DFT results

## Mn2ZnSb2 (space group Amm2)
DFT (r2SCAN) results
altermagnetic (AM) stabilisation energy ΔE = min(E_non-AM) − min(EAM): -92.0 meV per magnetic atom